First-principles data

Task: estimate the RPBE//rev-vdW-DF2 result for the reaction RhCl* → Rh* + Cl* on Rh(111) (remark: this method puts whole depositions too far uphill).
Answer: reaction energy (each species adsorbed separately) 0.07 eV

Q: What does RPBE//rev-vdW-DF2 give for the reaction SiClOH* → OH* + SiCl* on Mo/Si-terminated tetragonal MoSi2(110) (remark: not checked against measurements)?
A: The reaction energy (each species adsorbed separately) is 0.28 eV.

Task: estimate the optB88-vdW//rev-vdW-DF2 result for the reaction CoCp(CO)* → Co(CO)* + (Cp)* on Si-terminated CoSi2(111) (remark: this method puts whole depositions too far uphill).
Answer: reaction energy (each species adsorbed separately) -0.30 eV

Task: estimate the RPBE//rev-vdW-DF2 result for decomposition of adsorbed RuO(C2H4)F3 to adsorbed RuOF3 and adsorbed C2H4 on the Ru(0001) surface (remark: this method puts whole depositions too far uphill).
Answer: reaction energy (each species adsorbed separately) -0.61 eV